Computed values

At the r²SCAN level, Y2Ni3CuGa4 [P-4m2] shows a lightness (L*) of 79, a CIELAB a* of 4, a b* coordinate in CIELAB colour space of 9 and a chroma (C*ab) of 10. According to r²SCAN, Mg2Pd5Au2 [C2/m] has a lightness (L*) of 81, a CIELAB a* of 0.00, a b* coordinate in CIELAB colour space of 4 and a chroma (C*ab) of 4.